{"compound": "Ca₂Rh₂Hg", "space_group": "Immm", "method": "PBEsol", "bulk modulus B [GPa]": 83}